Calculated properties

formula, symmetry, case, functional, remark, WF [eV]
BaAg2VS4, I222, "(010) surface, 7.0 Å film", PBEsol, -, 4.50
Mg3La3PdAu2, P-62m, "(10-10) surface, 20.1 Å film", r2SCAN, -, 2.85
Ti2V2Ir, I4/mmm, "(101) surface, 11.9 Å film", r2SCAN, -, 3.22
Ti3Ir(010) surface, "Immm, #71", film 8.8 angstroms in thickness, HSE06, -, 4.52
Ni2AuGa, -, "film with its surfaces parallel to the (100) planes, film thickness ~9 Å, plane indexed on the ordered lattice, Pt replacing the outermost Ni atoms", optB88-vdW, -, 4.95
Zr2MoB6(10-10) surface, "P6/mmm, #191", film 4.6 angstroms in thickness, HSE06, doubtful, 4.10
Nb5Ru(110) surface, "P4/mmm, #123", film 4.5 angstroms in thickness, r2SCAN, -, 4.31
TiNb2Ru3(10-10) surface, "P-3m1, #164", film 3.8 angstroms in thickness, r2SCAN+SOC, -, 3.94